First-principles data

When MoSbO5 (space group P21/c) is calculated with r2SCAN+U, the separation of the two highest valence bands in the VBM spin channel is 0.00 eV.

When ZrPd6Pt (space group P4/mmm) is calculated with DFT-r2SCAN, the (ρλ)_max (worst transport axis) is 14.1 ×10⁻¹⁶ Ω m².

We ran DFT-r2SCAN on La2VAgN (space group P4/mmm) and found that its cell volume per atom is 22 Å³ per atom.

We ran DFT-r2SCAN on SrAgZnSn₂ (space group I4̄m2, No. 119) and found that its average Sr Bader charge is 1.41 e, its average Ag Bader charge is -0.41 e, its average Zn Bader charge is 0.04 e and its average Sn Bader charge is -0.52 e.